Computed values

| crystal | space group | functional | elastic constant C13 [GPa] | elastic constant C33 [GPa] | elastic constant C44 [GPa] | largest spin moment on one atom [μB] | magnetocrystalline anisotropy (positive for an easy axis) [meV/atom] | magnetocrystalline anisotropy per volume (positive for an easy axis) [MJ/m³] |
|---|---|---|---|---|---|---|---|---|
| MgMnSi | P4/nmm, no. 129 | DFT-PBEsol | 58.28 | 180.2 | 51.22 | 1.808 | 0.078 | 0.830 |